Simulation summary

orthorhombic CrMoB (#69) (wavelength: 250, thickness: 10) was studied in PBEsol, where its b* value equals 1, its chroma C* equals 2, its flat-surface absorptance averaged over the solar spectrum equals 38 %, its visible light transmittance of a film 10 nm thick equals 16 %, its spectral width of the hyperbolic region equals 0.00 eV and its reflectance contrast between polarisations at 250 nm equals 4 points.